crystal; case; theory; ¹⁴N Fermi contact hyperfine constant [MHz]; nitrogen-14 anisotropic hyperfine parameter (A∥ − a)/2 [MHz]; e²Qq/h (¹⁴N) [MHz]; nuclear quadrupole coupling asymmetry η; N↑ − N↓ in the atom's Voronoi cell [electrons]; s-projected spin magnetization within the atom's PAW sphere [electrons]
beta-Si3N4; C_i, charge +3, spin 1/2, about Cs symmetry, nucleus: N with 1 C at 1.43 Å and 3 Si at 1.86 to 1.89 Å, 1.43 Å from the atom with the most spin, mean of 2 alike; HSE06; 6.78; 3.28; 2.32; 0.33; 0.053; 0.002